Calculated properties

- TlZnPO4 (P21): DD-r²SCANH with spin-orbit coupling excess of the least direct gap over the band gap by DD-r2SCANH 0.15 eV
- Ca2Cl3F (P42/mcm): DD-r²SCANH excess of the least direct gap over the band gap by DD-r2SCANH 0.00 eV
- zircon-type ScVO4 (I41/amd): DD-r²SCANH excess of the least direct gap over the band gap by DD-r2SCANH 0.00 eV
- LiAlC (Pnma): DD-r²SCANH excess of the least direct gap over the band gap by DD-r2SCANH 0.00 eV
- Cu3ScS3 (R-3): DD-r²SCANH with spin-orbit coupling excess of the least direct gap over the band gap by DD-r2SCANH 0.20 eV
- K2ZnI4 (P21): DD-r²SCANH with spin-orbit coupling excess of the least direct gap over the band gap by DD-r2SCANH 0.00 eV
- Li2CuAuO4 (P42/mnm): DD-r²SCANH with spin-orbit coupling excess of the least direct gap over the band gap by DD-r2SCANH 0.50 eV
- CsCu3Se2 (R-3m): DD-r²SCANH with spin-orbit coupling excess of the least direct gap over the band gap by DD-r2SCANH 0.00 eV